VAl4O7 (Cmcm) was studied in HSE06 hybrid DFT, where its computed largest eigenvalue gap in the neighborhood of the Fermi level equals 2.936 eV, its computed energy gap between occupied and unoccupied states equals 2.325 eV and its maximum site-projected spin moment equals 2.433 μB.